PBEsol on rescaled r2SCAN geometries run on Mo (Im-3m), Mg-N pair (Mg on Mo's site and interstitial N), 108-site supercell, 3.51 Å apart, sharing 2 host neighbours, N beside 6 Mo (remark: not checked against measurements; the interaction reaches far, so further shells and periodic images may matter) finished: binding energy of the complex (positive if association is favoured) = 0.247 eV
PBEsol on rescaled r2SCAN geometries run on copper (Fm3̄m, cubic), substitutional Mo-Ti pair (both on Cu sites), 108-site supercell, 3.60 Å apart, on lattice sites 3.57 Å apart, sharing 4 host neighbours (remark: the same calculation in r2SCAN missed its lab check on indium's pairs in Cu and Ag; the interaction reaches far, so further shells and periodic images may matter) finished: binding energy of the complex (positive if association is favoured) = 0.107 eV
PBEsol on rescaled r2SCAN geometries run on cobalt (Fm3̄m, cubic), complex of substitutional Mn_Co with off-centre F_Co, 108-site supercell, 2.94 Å apart, on lattice sites 2.48 Å apart, sharing no host neighbours, F beside 4 Co (remark: the same calculation in r2SCAN missed its lab check on indium's pairs in Cu and Ag; may include binding to the vacancy beside F) finished: binding energy of the complex (positive if association is favoured) = 0.032 eV
RPBE on rescaled r2SCAN geometries run on Ru (P63/mmc), C-F pair (interstitial C and F off-centre on a vacant Ru site), 96-site supercell, 4.79 Å apart, sharing no host neighbours, C beside 6 Ru, F beside 3 Ru (remark: not checked against measurements; may include binding to the vacancy beside F; the interaction reaches far, so further shells and periodic images may matter) finished: binding energy of the complex (positive if association is favoured) = 0.148 eV
r2SCAN meta-GGA run on nickel monosilicide (Pnma, orthorhombic), pair of substitutional aluminum atoms on the Si sublattice, MnP type structure, 96-site supercell (remark: not checked against measurements) finished: binding energy (most stable structure identified, positive for attraction and negative for repulsion) = 0.013 eV